compound & system & method & remark & s contribution to the local spin moment in the PAW sphere [electrons] & l = 1 projected spin population in the atom's PAW augmentation sphere [electrons] & d-orbital spin population in the atom's PAW sphere [electrons] \\
\hline
amorphous In-Zn oxide (In:Zn = 1:2) & In atom (neighbours O at 2.12, 2.14, 2.18, 2.23, 2.31 and 2.32 Å; nearest metal Zn at 3.00 Å; 4.84 Å from the defect) at an O vacancy (charge +1; the missing O was bonded to 2 In and 2 Zn; nearest metals In at 2.0 Å, Zn at 2.3 Å, Zn at 2.5 Å, In at 2.7 Å and Zn at 3.2 Å) & HSE06 on r2SCAN geometries & a learned potential made the glass; it may ionize in a larger cell; this form is never the stable one in HSE06 & 0.003 & 0.000 & 0.001 \\
amorphous multicomponent oxide with In, Ga and Zn cations in a mole ratio of 1:2:1 & In atom (neighbours O at 2.03, 2.13, 2.15, 2.17 and 2.24 Å; nearest metal Ga at 3.17 Å; 4.13 Å from the defect) at an O vacancy (charge +1; the missing O was bonded to 1 In, 2 Ga and 1 Zn; nearest metals Ga at 1.9 Å, Zn at 2.0 Å, In at 2.3 Å, Ga at 2.5 Å and Ga at 3.1 Å) & HSE06 on r2SCAN geometries & a learned potential made the glass; this form is never the stable one in HSE06 & 0.004 & 0.001 & 0.001 \\